First-principles data

compound, symmetry, system, theory, average electron effective mass [m_e]
ordered Cd2Sn0.5Si0.5O4, F-43m, -, DFT (PBE), 0.18
ordered CdSe0.25Te0.75, Cm, "biaxial ε_∥ = -1.2%, (100) plane", mBJ, 0.16